DFT results

RuSiSe (Pmn21, No. 31) / r2SCAN+rVV10 / shear modulus 107 GPa / Young's modulus 262 GPa
LaAu3In2 (P63/mmc) / r2SCAN meta-GGA / shear modulus 23 GPa / Young's modulus 62 GPa
Sc3AlO (Pm-3m, No. 221) / GGA-PBEsol / shear modulus 72 GPa / Young's modulus 178 GPa
Ti2NbWC4 (I-4m2, No. 119) / r2SCAN meta-GGA / shear modulus 226 GPa / Young's modulus 546 GPa
TiNb2C3 (P-3m1, No. 164) / r2SCAN meta-GGA / shear modulus 211 GPa / Young's modulus 511 GPa
GaMo2O6 (Pc, No. 7) / r2SCAN+U / shear modulus 106 GPa / Young's modulus 277 GPa
Na2WMoO6 (Fm-3m, No. 225) / r2SCAN meta-GGA / shear modulus 113 GPa / Young's modulus 288 GPa
Mg3ZnPo4 (P-43m) / r2SCAN+rVV10 / shear modulus 12 GPa / Young's modulus 33 GPa
GaAl4N5 (R3m, No. 160) / r2SCAN meta-GGA / shear modulus 127 GPa / Young's modulus 317 GPa
Ti2MnCo3Sb3 (Imm2, No. 44) / r2SCAN meta-GGA / shear modulus 71 GPa / Young's modulus 181 GPa
Si41C39 (P-4) / r2SCAN meta-GGA / shear modulus 195 GPa / Young's modulus 452 GPa
Tl2HgS2 (P-1, No. 2) / r2SCAN meta-GGA / shear modulus 5 GPa / Young's modulus 13 GPa